Simulation summary

| compound | symmetry | method | result |
|---|---|---|---|
| K2YScTe4 | P2/m | HSE06 | K–neighbour distance averaged over the 6 closest atoms 3.514 angstrom |
| Fr2Rb3KH6 | Cm | r2SCAN | K–neighbour distance averaged over the 6 closest atoms 2.940 angstrom; Rb–neighbour distance averaged over the 6 closest atoms 3.016 angstrom |